When Sr:ZrO2 in the antipolar Pbca phase, 3.12 cation% Sr, with compensating V_O on 1.56% of O sites (clamped to the polar phase's (001) plane at -1% biaxial strain, in its own lowest orientation, one quasi-random Zr31SrO63 cell) is calculated with LDA (remark: not checked against measurements), the shortest edge of the pseudocubic cell is 4.971 Å, the middle edge of the pseudocubic cell is 5.084 Å and the longest edge of the pseudocubic cell is 5.170 Å. When monoclinic HfO2, space group P21/c, with Ti substituted on 12.5% of the cation sublattice (clamped to the polar phase's (001) plane at 0% biaxial strain, in its own lowest orientation, one quasi-random Hf28Ti4O64 cell) is calculated with PBEsol (remark: not checked against measurements), the shortest edge of the pseudocubic cell is 4.977 Å, the middle edge of the pseudocubic cell is 5.208 Å and the longest edge of the pseudocubic cell is 5.229 Å. When Hf0.5Zr0.5O2:Nb,N (antipolar Pbca, Nb = 12.5% of cations, N = 6.25% of anions) (stress-free, one quasi-random Hf14Zr14Nb4O60N4 cell) is calculated with LDA (remark: not checked against measurements), the shortest edge of the pseudocubic cell is 4.949 Å, the middle edge of the pseudocubic cell is 5.009 Å and the longest edge of the pseudocubic cell is 5.180 Å. We ran PBEsol on monoclinic HfO2, space group P21/c, with Sn substituted on 6.25% of the cation sublattice (clamped to the polar phase's (111) plane at 0% biaxial strain, in its own lowest orientation, one quasi-random Hf30Sn2O64 cell) (remark: not checked against measurements) and found that its shortest edge of the pseudocubic cell is 5.047 Å, its middle edge of the pseudocubic cell is 5.162 Å and its longest edge of the pseudocubic cell is 5.392 Å. When antipolar orthorhombic (Pbca) Hf0.5Zr0.5O2 with C on 3.12% of the cation sites (stress-free, one quasi-random Zr16Hf15CO64 cell) is calculated with PBEsol (remark: not checked against measurements), the shortest edge of the pseudocubic cell is 5.017 Å, the middle edge of the pseudocubic cell is 5.065 Å and the longest edge of the pseudocubic cell is 5.231 Å. When Ca-doped Pbcn HfO2 (3.12 cat.% Ca) with compensating O vacancies on 1.56% of O sites (clamped to the polar phase's (001) plane at -2% biaxial strain, in its own lowest orientation, one quasi-random Hf31CaO63 cell) is calculated with r²SCAN (remark: not checked against measurements), the shortest edge of the pseudocubic cell is 4.933 Å, the middle edge of the pseudocubic cell is 5.146 Å and the longest edge of the pseudocubic cell is 5.743 Å. We ran r²SCAN on tetragonal (P42/nmc) Hf0.5Zr0.5O2:Ga with Ga at a cation-site fraction of 6.25% and compensating V_O at an O-site fraction of 1.56% (clamped to the polar phase's (111) plane at -2% biaxial strain, in its own lowest orientation, one quasi-random Hf15Zr15Ga2O63 cell) (remark: not checked against measurements; the tetragonal cell is distorted, and is tetragonal only on average) and found that its shortest edge of the pseudocubic cell is 5.089 Å, its middle edge of the pseudocubic cell is 5.104 Å and its longest edge of the pseudocubic cell is 5.254 Å. We ran LDA on zirconium-substituted HfO2 in the antipolar Pbca structure with a dopant cation fraction of 75% and plane-by-plane filling of contiguous cation planes normal to the polar cell's b axis (stress-free, Zr24Hf8O64 cell) and found that its shortest edge of the pseudocubic cell is 4.977 Å, its middle edge of the pseudocubic cell is 5.023 Å and its longest edge of the pseudocubic cell is 5.202 Å. When non-polar orthorhombic (Pbcn) Hf0.5Zr0.5O2 with Sc on 6.25% of the cation sites, compensating vacancies on 1.56% of the O sites and uncompensated vacancies on 1.56% of the O sites (stress-free, one quasi-random Hf15Zr15Sc2O62 cell) is calculated with PBEsol (remark: not checked against measurements; an electronic state is unsure), the shortest edge of the pseudocubic cell is 4.963 Å, the middle edge of the pseudocubic cell is 5.194 Å and the longest edge of the pseudocubic cell is 5.659 Å. When Dy:ZrO2 in the antipolar Pbca phase, 6.25 cation% Dy, with compensating V_O on 1.56% of O sites (stress-free, one quasi-random Zr30Dy2O63 cell) is calculated with PBEsol (remark: not checked against measurements), the shortest edge of the pseudocubic cell is 5.040 Å, the middle edge of the pseudocubic cell is 5.101 Å and the longest edge of the pseudocubic cell is 5.260 Å. When tetragonal (P42/nmc) HfO2 (stress-free) is calculated with r²SCAN, the shortest edge of the pseudocubic cell is 5.058 Å, the middle edge of the pseudocubic cell is 5.058 Å and the longest edge of the pseudocubic cell is 5.201 Å. When polar o-Hf0.5Zr0.5O2 with 6.25% of the cations replaced by La and 1.56% of the O sites left vacant as compensation (clamped to the polar phase's (111) plane at +1% biaxial strain, in its own lowest orientation, one quasi-random Hf15Zr15La2O63 cell) is calculated with r²SCAN (remark: not checked against measurements), the shortest edge of the pseudocubic cell is 5.101 Å, the middle edge of the pseudocubic cell is 5.142 Å and the longest edge of the pseudocubic cell is 5.318 Å. When 12.5 cat.% Gd + 6.25 cat.% Ge co-doped tetragonal Hf0.5Zr0.5O2 (P42/nmc) with compensating O vacancies on 3.12% of O sites (stress-free, one quasi-random Hf13Zr13Gd4Ge2O62 cell) is calculated with HSE06 (remark: not checked against measurements; the tetragonal cell is distorted, and is tetragonal only on average), the shortest edge of the pseudocubic cell is 5.110 Å, the middle edge of the pseudocubic cell is 5.130 Å and the longest edge of the pseudocubic cell is 5.180 Å. We ran r2SCAN+rVV10 on (Y, Sc)-codoped Pbcn HfO2 with 6.25% Y and 6.25% Sc on the cation sublattice and 3.12% compensating vacancies on the O sublattice (stress-free, one quasi-random Hf28Y2Sc2O62 cell) (remark: not checked against measurements) and found that its shortest edge of the pseudocubic cell is 4.980 Å, its middle edge of the pseudocubic cell is 5.196 Å and its longest edge of the pseudocubic cell is 5.615 Å. When tetragonal (P42/nmc) Hf0.5Zr0.5O2:Al with Al at a cation-site fraction of 6.25% and compensating V_O at an O-site fraction of 1.56% (clamped to the polar phase's (111) plane at +2% biaxial strain, in its own lowest orientation, one quasi-random Hf15Zr15Al2O63 cell) is calculated with PBEsol (remark: not checked against measurements; the tetragonal cell is distorted, and is tetragonal only on average), the shortest edge of the pseudocubic cell is 5.068 Å, the middle edge of the pseudocubic cell is 5.073 Å and the longest edge of the pseudocubic cell is 5.204 Å. We ran PBEsol on monoclinic HfO2, space group P21/c, with C substituted on 12.5% of the cation sublattice (stress-free, one quasi-random Hf28C4O64 cell) (remark: not checked against measurements) and found that its shortest edge of the pseudocubic cell is 5.108 Å, its middle edge of the pseudocubic cell is 5.129 Å and its longest edge of the pseudocubic cell is 5.334 Å. When antipolar orthorhombic (Pbca) Hf0.5Zr0.5O2 with Ge on 6.25% of the cation sites (clamped to the polar phase's (001) plane at -2% biaxial strain, in its own lowest orientation, one quasi-random Hf15Zr15Ge2O64 cell) is calculated with LDA (remark: not checked against measurements), the shortest edge of the pseudocubic cell is 4.877 Å, the middle edge of the pseudocubic cell is 5.056 Å and the longest edge of the pseudocubic cell is 5.110 Å. When HfO2 in the tetragonal P42/nmc phase with 3.12% silicon and 3.12% titanium substitution on the cation sublattice (stress-free, one quasi-random Hf30SiTiO64 cell) is calculated with r2SCAN+rVV10 (remark: not checked against measurements; the tetragonal cell is distorted, and is tetragonal only on average), the shortest edge of the pseudocubic cell is 5.040 Å, the middle edge of the pseudocubic cell is 5.041 Å and the longest edge of the pseudocubic cell is 5.184 Å. When monoclinic (P21/c) HfO2 with La on 12.5% of the cation sites and Ta on 12.5% of the cation sites (stress-free, one quasi-random Hf24La4Ta4O64 cell) is calculated with HSE06 (remark: not checked against measurements), the shortest edge of the pseudocubic cell is 5.191 Å, the middle edge of the pseudocubic cell is 5.226 Å and the longest edge of the pseudocubic cell is 5.384 Å. We ran r2SCAN+rVV10 on tetragonal (P42/nmc) HfO2:Ba with Ba at a cation-site fraction of 6.25% and compensating V_O at an O-site fraction of 3.12% (clamped to the polar phase's (001) plane at 0% biaxial strain, in its own lowest orientation, one quasi-random Hf30Ba2O62 cell) (remark: not checked against measurements; the tetragonal cell is distorted, and is tetragonal only on average) and found that its shortest edge of the pseudocubic cell is 5.013 Å, its middle edge of the pseudocubic cell is 5.108 Å and its longest edge of the pseudocubic cell is 5.278 Å. When oxygen-deficient m-HfO2, S.G. P21/c, 3.12% of the oxygen sublattice vacant without charge compensation (clamped to the polar phase's (001) plane at 0% biaxial strain, in its own lowest orientation, Hf32O62 cell) is calculated with r²SCAN (remark: not checked against measurements), the shortest edge of the pseudocubic cell is 5.028 Å, the middle edge of the pseudocubic cell is 5.245 Å and the longest edge of the pseudocubic cell is 5.263 Å. When tetragonal (P42/nmc) HfO2:La with La at a cation-site fraction of 6.25% and compensating V_O at an O-site fraction of 1.56% (clamped to the polar phase's (001) plane at -2% biaxial strain, in its own lowest orientation, one quasi-random Hf30La2O63 cell) is calculated with PBEsol (remark: not checked against measurements; the tetragonal cell is distorted, and is tetragonal only on average), the shortest edge of the pseudocubic cell is 4.943 Å, the middle edge of the pseudocubic cell is 5.154 Å and the longest edge of the pseudocubic cell is 5.223 Å. When tetragonal (P42/nmc) Hf0.5Zr0.5O2 with Te on 12.5% of the cation sites (stress-free, one quasi-random Hf14Zr14Te4O64 cell) is calculated with LDA (remark: not checked against measurements; the tetragonal cell is distorted, and is tetragonal only on average), the shortest edge of the pseudocubic cell is 5.071 Å, the middle edge of the pseudocubic cell is 5.082 Å and the longest edge of the pseudocubic cell is 5.155 Å. When Ti-doped t-Hf0.5Zr0.5O2 (P42/nmc, 6.25% Ti on cation sites) (clamped to the polar phase's (111) plane at -2% biaxial strain, in its own lowest orientation, one quasi-random Hf15Zr15Ti2O64 cell) is calculated with r2SCAN+rVV10 (remark: not checked against measurements; the tetragonal cell is distorted, and is tetragonal only on average), the shortest edge of the pseudocubic cell is 5.075 Å, the middle edge of the pseudocubic cell is 5.100 Å and the longest edge of the pseudocubic cell is 5.242 Å.